orthorhombic (Pca2_1) Hf₀.₅Zr₀.₅O₂(001) ferroelectric capacitor with Ti-terminated TiN(111) electrodes at zero bias, 8 cation planes thick, ordered alloy, rock-salt TiN strained to fit the film, abrupt single-domain model, polarization counted from cubic fluorite, with Y in place of all the outermost cations and 1/2 O removed for each outermost cation at its top interface by LDA on r2SCAN+rVV10 geometries (remark: not checked against measurements) => ΦBn(P↑) − ΦBn(P↓), averaged over both interfaces -0.39 eV, energy asymmetry between the polar states, E(Pup) − E(P_down) -0.52 J m⁻²